DFT results

ZnF2(110) with one added ZnF2 unit, reaction Zn* + PMe3(g) → Zn(PMe3)* at the added Zn atom (originally bonded to 5 F), 1.65 nm² cell / RPBE//r2SCAN+rVV10 (remark: not checked against measurements; a state may be metastable) / reaction energy of ligand uptake -1.39 eV
cleavage of the Sn–O bond in the tin-oxo resist model cluster Sn(CH₃)(OH)₂-OSn(OH)₂CH₃ by aqueous HBr, 3 extra explicit H2O, [preassociated etchant] = 1 M, via initial coordination of the entering group to the metal / ωB97M-V/SMD//B3LYP-D4 (remark: this method missed its lab check; the metal has fewer neighbors than in many solids, so may react far more easily than its film; the metal may hold too few waters; ωB97M-V's barriers on metals are below measured ones; forms with a further bridge, which can be much lower, were left out) / gas-phase electronic component of the free-energy barrier at 25 °C 49.8 kJ/mol / continuum solvation contribution to the Gibbs energy of activation at 25 °C -28.9 kJ/mol / vibrational zero-point term in the activation Gibbs energy at T = 25 °C -2.8 kJ/mol / ΔH_therm contribution to ΔG‡(25 °C) -2.3 kJ/mol / activation entropy term −TΔS‡ at 25 °C 6.0 kJ/mol
bare tetragonal SrTiO3(001), TiO2-ended, ordered monolayer of the carboxylic acid C13H26O2 (R-COOH → RCOO* + H*, R = dodecyl, H* on a surface anion), molecules packed at 4.95 per nm², 3 to a cell / rev-vdW-DF2 (remark: this kind of calculation missed its lab check; such changes were mostly too negative) / coating-induced vacuum level shift without band bending -0.85 eV
orthorhombic antimony selenide (Pnma, #62), N on the Se site, 4c site, 3-fold coordinated by antimony, average site–Sb distance 2.87 Å / HSE / minimum N–Se interatomic distance in charge state +4 1.72 Å / displacement of N from the lattice site in charge state +4 1.92 Å / minimum N–Se interatomic distance in charge state +2 1.82 Å / displacement of N from the lattice site in charge state +2 0.54 Å / minimum N–Sb interatomic distance in charge state +1 2.05 Å / displacement of N from the lattice site in charge state +1 1.03 Å
amorphous In-Zn-O with In:Zn = 1:2, O atom (bonded to 2 In and 2 Zn at 1.94 to 2.41 Å), quenched sample no. 4, free of defects / r²SCAN (remark: such values missed their lab check; a learned potential made the glass) / ¹⁷O quadrupolar coupling constant C_Q -2.46 MHz / η (EFG) 0.62
gas-phase H₂O activation by IrCl₃ through oxidative addition to yield IrH(OH)Cl₃ / PW6B95-D3(BJ)//ωB97X-D3(BJ) (remark: the same calculation in ωB97M-V missed its lab check on transition metals' reaction enthalpies; strong spin-orbit coupling is left out) / molar reaction enthalpy ΔrH at T = 298 K -2.1 kJ/mol
Pca2₁ HfO₂ with 6.25% Gd on cation sites, compensated by vacancies on 1.56% of O sites, (111) film with εxx = εyy = -3% in the film plane, one Hf₃₀Gd₂O₆₃ SQS supercell, all polar units switched together via the tetragonal phase / HSE06 on r2SCAN+rVV10 geometries (remark: not checked against measurements) / ferroelectric switching barrier 34.6 meV per formula unit
amorphous In-Ga-O with In:Ga = 1:2, O atom (bonded to 3 In and 1 Ga; 2.70 Å from the defect) at an O vacancy holding one H (charge -1; as H on metal; the missing O was bonded to 3 In and 1 Ga; nearest metals Ga at 1.8 Å, In at 2.2 Å, In at 2.4 Å, In at 2.7 Å and Ga at 2.8 Å) / LAK on r2SCAN geometries (remark: such values missed their lab check; a learned potential made the glass; metals trap two of the electrons, and in HSE06 such forms are almost never as stable as charge +1; includes a lasting rearrangement of the glass; the sign means little, as η is near 1) / ¹⁷O quadrupolar coupling constant C_Q 1.63 MHz
I adsorbed on the Ni/Si-terminated (111) surface of NiSi with 13.0 preadsorbed O atoms per nm², 1.16 nm² of surface per periodic cell / RPBE//rev-vdW-DF2 (remark: the same calculation in rev-vdW-DF2 missed its lab check on clean surfaces; the surface itself rearranges; the layer rearranges into a lower form than its reference; may include a further rebuilding of the surface) / adsorption energy ΔE_ads (exothermic negative) -0.75 eV / weakening of adsorption relative to the clean surface (positive if weaker) 1.58 eV
tetragonal ordered Ga₀.₅Al₀.₅Sb (P-4m2, #115), Pd on the Ga site, chemically ordered alloy / r2SCAN+rVV10 (remark: the spin is unsure; a lower state may be missing) / number of unpaired electrons (q = 0) 1 / on-site magnetic moment of Pd in the 0 charge state, integrated over the PAW sphere 0.24 Bohr magnetons
interstitial H near the interface of GeO2 on Ge(110), 4.8 Å into the amorphous GeO2 from interface 2, bonded to 1 O at charge +1, bonded to 1 O at charge -1 / HSE (remark: one site in one model; the H stays a proton, with its electrons on the stack's own atoms; its depth differs with its charge; this method missed its lab check) / U_eff = E(q+1) + E(q−1) − 2E(q) at q = 0 -0.85 eV
HCOOH* → HCOO* + H* on Cp-precovered Ru(10-15) (1.8 Cp/nm²), 1.69 nm² of surface per periodic cell / harmonic transition-state theory on RPBE//rev-vdW-DF2 (remark: any barrier to entering the layer is left out) / log10 of the reactive sticking probability at 300 °C, assuming no blocking by the layer -1.1
non-crystalline LaAlO₃, one H2O molecule, at rest in the lowest-energy site of one cell, centered 2.28 Å from the nearest atom of the pristine glass, shortest contact H–O 1.51 Å / r2SCAN+rVV10 (remark: a learned potential made the glass; for the intact gas, which may also react with the glass; a structure isn't fully relaxed) / q_Bader(molecule) -0.09 e / maximum intramolecular bond distance 1.022 Å / max. atomic displ. (host atoms) 0.22 Å / glass strain energy 0.32 eV
a single Ru adatom on Au(111) under 1.5% of biaxial compression / r2SCAN+rVV10 (remark: not checked against measurements) / Ed (hopping, easiest direction) 0.053 eV
interstitial Cu at the Σ3 (112)[1-10] symmetric tilt grain boundary in rock-salt TiN, solute concentration at the boundary of 1 atom/0.88 nm² / RPBE (remark: not checked against measurements) / segregation energy at the most stable site, relative to an interstitial site in bulk TiN (negative = favourable) -5.64 eV
cubic SrTiO3 (Pm-3m) with H on 4.17% of the O sites (2.1×10²¹ cm⁻³), periodic array of neutral dopants, at the undoped r2SCAN lattice, no spin-orbit coupling / HSE06 on r2SCAN geometries (remark: this method missed its lab check) / electron effective mass from the plasma frequency (undoped host, rigid bands, same n) 0.729 m_e / bare plasma energy for the same number of electrons in the rigid bands of the undoped host 1.99 eV